Ir(CH2CHCH2)3 adsorbed on Ir(111) precovered with 1.9 CH2CHCH2 per nm² (1.61 nm² cell) was studied in rev-vdW-DF2 (remark: this method missed its lab check on clean surfaces), where its adsorption energy (negative values indicate binding) equals -1.05 eV.